Computed values

Crystal  Case  Method  Remark  Activation barrier (from the adsorbed state) [eV]  Transition-state energy (relative to the separated reactants) [eV]  Reverse barrier (from the adsorbed products) [eV]  Overall barrier (largest rise from any state to a later one, desorption included) [eV]
Cl-terminated Si(001)-(2×1)  reaction H(g) + Cl* → HCl(g) (abstraction by a radical) at a surface Ge atom next to Si, 2.36 nm² supercell  HSE06-D3(BJ)//r2SCAN+rVV10  r2SCAN+rVV10 missed its lab check on barriers  0.15  0.13  1.12  0.16